DFT results

According to PBEsol, the (110) surface of Sn4BiTe5 [I4/m] (14.1 Å thick film) has an E_surf of 0.32 J/m^2.
At the rev-vdW-DF2 level, the (010) surface of Cd2HgS2Se [Imm2] (8.4 Å thick film) (remark: doubtful: it includes the strain energy of another functional's geometry) shows an E_surf of 0.40 J/m^2.
At the PBEsol level, the (10-10) surface of CaLa2Te3 [P-3m1] (7.8 Å thick film) shows an E_surf of 1.06 J/m^2.
At the r2SCAN level, the (101) surface of Hf5NbFe4 [P4/mmm] (6.1 Å film) (remark: doubtful: it includes the strain energy of another functional's geometry) shows an E_surf of 2.78 J/m^2.
At the r2SCAN+D3(BJ)-ATM level, the (110) surface of ScPd [Cmcm] (9.4 Å thick film) shows an E_surf of 1.70 J/m^2.
According to HSE06, the (11-20) surface of Mg2HgZn2Se5 [R3m] (4.1 Å thick film) has an E_surf of 0.26 J/m^2.
According to HSE06, the (100) surface of Hg3ZnTe4 [I-42m] (9.6 Å film) (remark: doubtful: it includes the strain energy of another functional's geometry) has an E_surf of 0.36 J/m^2.
According to r2SCAN, the (110) surface of Sc3Zn2Ga [P4/mmm] (7.0 Å film) has an E_surf of 1.40 J/m^2.
According to r2SCAN, the (110) surface of ScCuSnS3 [Cmc21] (7.2 Å thick film) has an E_surf of 0.44 J/m^2.
According to HSE06, the (110) surface of La3Ru2Cu4 [C2/m] (7.8 Å thick film) (remark: doubtful: it includes the strain energy of another functional's geometry) has an E_surf of 0.92 J/m^2.
According to PET-OMat-S (machine-learned potential), the (110) surface of Pd5Zn4Al [P4/mmm] (4.4 Å thick film) has an E_surf of 1.06 J/m^2.
According to MACE-MPA-0 (machine-learned potential), the (100) surface of Ba2Ag [I4/mmm] (12.2 Å thick film) has an E_surf of 0.38 J/m^2.